First-principles data

At the PBEsol level, InGaAl₁₀Sb₂As₁₀ [Fmm2] shows a mixing enthalpy with respect to Pmm2 InAl₅SbAs₅ and Pmm2 GaAl₅SbAs₅ of 0.323 meV atom⁻¹.